First-principles data

| Crystal | Space group | Theory | Shear modulus [GPa] | Young's modulus [GPa] |
|---|---|---|---|---|
| high-pressure δ-vanadium(V) oxide | - | r2SCAN+U | 65.4 | 169 |
| Y₂Si₇O₂ | #166 | r²SCAN | 69 | 170 |
| CdI | P-3m1 | r2SCAN+rVV10 | 8 | 20 |
| Ni₃Ga₄Ge₄ | #215 | r²SCAN | 52.6 | 135 |
| SrIn₂AsP | #164 | r2SCAN+rVV10 | 36 | 88 |
| V₂FeB₂ | #127 | r²SCAN | 202 | 482 |
| LiMo₃N₄ | #7 | r²SCAN | 180 | 442 |
| K₃Ba₄AgZr₄Nb₄O₂₄ | #215 | r²SCAN | 103 | 259 |
| CoFe₂Te₃ | #59 | r²SCAN | 13 | 30 |
| Fe₅Co₅Al₆Si₄ | #83 | r²SCAN | 152 | 369 |
| AgCuSnTe₃ | #11 | r2SCAN+rVV10 | 12 | 33 |
| SmBiTe | #129 | r²SCAN | 34 | 86 |
| Sr₃Mg₂CdZn₃Sb₆ | #10 | r²SCAN | 26 | 66 |
| PWO-III | - | r²SCAN | 28 | 71 |
| Mg₂TiO₃ | #194 | r²SCAN | 158 | 373 |
| beryllium arsenide (Be₃As₂) | #206 | r²SCAN | 64 | 154 |